First-principles data

| compound | system | method | result |
|---|---|---|---|
| gaseous P(CF3)3⁺ | doublet, cation of: tris(trifluoromethyl)phosphine | ωB97X-D3(BJ) | zero-point energy correction 1.224 eV |
| gaseous SiCl3(NEt2)⁺ | doublet, cation of: trichloro(diethylamino)silane | ωB97X-D3(BJ) | zero-point energy correction 3.983 eV |
| gaseous Ir(Me-amd)(CO)2 | name: dicarbonyl(N,N'-dimethylacetamidinato)iridium | ωB97X-D3(BJ) | zero-point energy correction 4.078 eV |
| gaseous MnO(OH)2 | name: dihydroxooxomanganese | ωB97X-D3(BJ) | zero-point energy correction 0.783 eV; ω_min (harmonic) 136 cm-1; highest harmonic vibrational frequency 3904 cm-1 |
| gaseous V(NEtMe)3⁻ | quartet, anion of: tris(ethylmethylamido)vanadium | ωB97X-D3(BJ) | zero-point energy correction 8.877 eV |
| gaseous VOBr | name: bromooxovanadium | ωB97X-D3(BJ) | zero-point energy correction 0.093 eV |
| gaseous Ga(iPr)2 | name: diisopropylgallium | ωB97X-D3(BJ) | zero-point energy correction 5.064 eV |
| gaseous SnH2Et⁺ | singlet, cation of: ethyldihydridotin | ωB97X-D3(BJ) | zero-point energy correction 2.131 eV |